DFT results

## (010)-oriented TiGeO4 surface (Cmmm, orthorhombic)
band alignment in G0W0 (on r²SCAN's bands) results
IP (G0W0): 8.73 eV

## (010)-oriented Cs2LiAlAs2 surface (Ibam, orthorhombic)
band alignment in G0W0 (on r²SCAN's bands) results
IP (G0W0): 2.25 eV
depth of the G0W0 quasiparticle conduction band edge below the vacuum level: -0.34 eV

## (100)-oriented Cs3AsSe3 surface (P2_13, cubic)
band alignment in G0W0 (on r²SCAN's bands) results
IP (G0W0): 5.01 eV
G0W0 electron affinity of the most stable surface: 1.16 eV

## (0001)-oriented BaZn3O4 surface (P3_121, trigonal)
band alignment in G0W0 (on r²SCAN's bands) results
IP (G0W0): 5.34 eV
depth of the G0W0 quasiparticle conduction band edge below the vacuum level: 1.85 eV